Computed values

crystal & symmetry & theory & result \\
\hline
Ti(0001) with a TiB$_2$(10$\bar{1}$1) overlayer & - & r2SCAN+rVV10 & work of separation 5.00 J/m²; shortest distance across 2.27 Å; contact potential -0.0543 eV \\
tetragonal calcium tetrafluoroborate (Ca(BF$_4$)$_2$) & I4$_1$/acd, no. 142 & HSE06 hybrid DFT & theoretical band gap 10.47 eV \\